DFT results

KSi₂ (space group No. 164) | r2SCAN meta-GGA | mass density: 2.08 g cm⁻³ | cohesion energy: 3.41 eV/atom | electronic DOS g(EF): 0.304 per eV per atom
GaBa₃Te₄Br (space group No. 140) | GGA-PBEsol | mass density: 5.76 g cm⁻³ | energy relative to the most stable decomposition products: 21 meV/atom